{"compound": "an amorphous solid of 55.0% SiO2, 25.0% Na2O, 11.0% CaO, 8.0% MgO, 1.0% Al2O3 by moles", "method": "r2SCAN+rVV10", "remark": "a learned potential made the glass; the cells have voids", "harmonic heat capacity (100 K) [J/(g K)]": 0.355, "harmonic heat capacity (150 K) [J/(g K)]": 0.525, "harmonic heat capacity (200 K) [J/(g K)]": 0.652, "harmonic heat capacity (250 K) [J/(g K)]": 0.750, "harmonic heat capacity (300 K) [J/(g K)]": 0.827, "harmonic heat capacity (400 K) [J/(g K)]": 0.938}
{"compound": "Si25.6Na8.7Ba5.1O60.6 glass", "method": "r2SCAN+rVV10", "remark": "a learned potential made the glass", "harmonic heat capacity (500 K) [J/(g K)]": 0.792, "harmonic heat capacity (600 K) [J/(g K)]": 0.834}
{"compound": "amorphous Sn53In47 oxide", "method": "r2SCAN+rVV10", "remark": "a learned potential made the glass", "harmonic heat capacity (500 K) [J/(g K)]": 0.428, "harmonic heat capacity (600 K) [J/(g K)]": 0.441}
{"compound": "amorphous Sb18Ge5S58Te19", "method": "r2SCAN+rVV10", "remark": "a learned potential made the glass", "harmonic heat capacity (500 K) [J/(g K)]": 0.354, "harmonic heat capacity (600 K) [J/(g K)]": 0.357}
{"compound": "Si0.418C0.582:H glass (9 at.% H, 2.538 g/cm3)", "method": "r2SCAN+rVV10", "remark": "a learned potential made the glass", "harmonic heat capacity (500 K) [J/(g K)]": 1.09, "harmonic heat capacity (600 K) [J/(g K)]": 1.17}
{"compound": "amorphous Si90B10 oxide", "method": "r2SCAN+rVV10", "remark": "a learned potential made the glass", "harmonic heat capacity (500 K) [J/(g K)]": 0.985, "harmonic heat capacity (600 K) [J/(g K)]": 1.05}
{"compound": "antimony-tellurium-selenium glass (28 at.% Sb, 20 at.% Te and 52 at.% Se)", "method": "r2SCAN+rVV10", "remark": "a learned potential made the glass", "harmonic heat capacity (500 K) [J/(g K)]": 0.245, "harmonic heat capacity (600 K) [J/(g K)]": 0.246}
{"compound": "Hf17.2Al8.9La5.7Ti3.9O64.2 glass", "method": "r2SCAN+rVV10", "remark": "a learned potential made the glass", "harmonic heat capacity (500 K) [J/(g K)]": 0.415, "harmonic heat capacity (600 K) [J/(g K)]": 0.430}
{"compound": "silicon-carbon-oxygen-hydrogen glass (56 at.% Si, 31 at.% C, 6 at.% O and 7 at.% H, 2.171 g/cm3)", "method": "r2SCAN+rVV10", "remark": "a learned potential made the glass", "harmonic heat capacity (100 K) [J/(g K)]": 0.230, "harmonic heat capacity (150 K) [J/(g K)]": 0.403, "harmonic heat capacity (200 K) [J/(g K)]": 0.552, "harmonic heat capacity (250 K) [J/(g K)]": 0.675, "harmonic heat capacity (300 K) [J/(g K)]": 0.772, "harmonic heat capacity (400 K) [J/(g K)]": 0.908}
{"compound": "Zn31.1Si5.9W5O58 glass", "method": "r2SCAN+rVV10", "remark": "a learned potential made the glass", "harmonic heat capacity (100 K) [J/(g K)]": 0.217, "harmonic heat capacity (150 K) [J/(g K)]": 0.306, "harmonic heat capacity (200 K) [J/(g K)]": 0.374, "harmonic heat capacity (250 K) [J/(g K)]": 0.424, "harmonic heat capacity (300 K) [J/(g K)]": 0.463, "harmonic heat capacity (400 K) [J/(g K)]": 0.514}
{"compound": "tungsten-iron-phosphorus-nitrogen glass (64 at.% W, 18 at.% Fe, 11 at.% P and 7 at.% N)", "method": "r²SCAN", "remark": "a learned potential made the glass; some cells are partly ordered", "harmonic heat capacity (100 K) [J/(g K)]": 0.114, "harmonic heat capacity (150 K) [J/(g K)]": 0.142, "harmonic heat capacity (200 K) [J/(g K)]": 0.157, "harmonic heat capacity (250 K) [J/(g K)]": 0.166, "harmonic heat capacity (300 K) [J/(g K)]": 0.172, "harmonic heat capacity (400 K) [J/(g K)]": 0.179}
{"compound": "an amorphous solid of 15.0% Ga, 20.0% Ge, 65.0% Se by atoms", "method": "r2SCAN+rVV10", "remark": "a learned potential made the glass", "harmonic heat capacity (100 K) [J/(g K)]": 0.218, "harmonic heat capacity (150 K) [J/(g K)]": 0.265, "harmonic heat capacity (200 K) [J/(g K)]": 0.288, "harmonic heat capacity (250 K) [J/(g K)]": 0.301, "harmonic heat capacity (300 K) [J/(g K)]": 0.308, "harmonic heat capacity (400 K) [J/(g K)]": 0.316}